{"formula": "carbon interstitial close to the amorphous HfO2/amorphous InGaZn4O7 interface", "case": "1.1 Å into the amorphous InGaZn4O7 from interface 2, bonded to 3 O at charge +4, bonded to 1 In + 2 O at charge 0", "xc": "r2SCAN", "remark": "one site in one model; one charge is only metastable; the glass itself may hold the carrier; includes a wider rearrangement of the stack; the defect moves or rebonds away from this site; not converged with the cell's size; an unsure charge correction; its depth differs with its charge; the same calculation in HSE06 missed its lab check", "E_t − E_v (+4/0), a-InGaZn4O7 [eV]": 2.25}
{"formula": "copper interstitial close to the amorphous Al2O3/amorphous InGaZn4O7 interface", "case": "1.8 Å into the amorphous Al2O3 from interface 1, bonded to 4 O at charge +3, bonded to 4 O at charge +1", "xc": "HSE06", "remark": "one site in one model; the glass itself may hold the carrier; not converged with the cell's size; this method missed its lab check", "E_t − E_v (+3/+2), a-InGaZn4O7 [eV]": 0.23, "thermodynamic transition level (+3/+2), energy below the conduction band minimum of amorphous InGaZn4O7 [eV]": 2.24, "E_t − E_v (+3/+2), a-Al2O3 [eV]": 0.19, "thermodynamic transition level (+3/+2), energy below the conduction band minimum of amorphous Al2O3 [eV]": 5.25}